Calculated properties

[DFT-r2SCAN] amorphous phase of InGaZnO4 (3 K/ps quench), Zn atom (bonded to 4 O; 3.26 Å from the defect) at interstitial H (charge -1; as a hydroxyl; nearest metals Zn at 2.5 Å, Zn at 2.6 Å, Ga at 2.7 Å, Zn at 2.8 Å and Ga at 3.2 Å) (remark: such values missed their lab check; a learned potential made the glass; metals trap two of the electrons, and in HSE06 such forms are almost never as stable as charge +1; includes a lasting rearrangement of the glass): QCC C_Q for Zn-67 = 26.4 MHz, EFG tensor asymmetry = 0.52